According to HSE06, LuYAsSb [R3m] has a single-crystal elastic constant C33 of 123.5 GPa, a single-crystal elastic constant C44 of 62.45 GPa, a Hill-averaged Poisson ratio of 0.227, a polycrystalline longitudinal elastic wave velocity vl of 4.345 km/s, a transverse sound velocity vt of the polycrystalline aggregate of 2.584 km/s and a Debye temperature derived from elastic moduli of 286.4 K.
According to r²SCAN, Rh2B [Pnnm] (pressurized to 4 GPa) has a calculated band gap Eg of 0.00 eV.